Computed values

## Mo1 Ta6 (001) surface (space group C2/m, no. 12), 7.2 Å thick film
RPBE results
density of states within about 0.2 eV of the Fermi level: 1.026 states/eV per atom

## chromium mononitride (CrN) (space group P-6m2, no. 187), (11-20) facet, 6.6 Å thick film
DFT (PBEsol) results
remark: doubtful
density of states within about 0.2 eV of the Fermi level: 0.941 states/eV per atom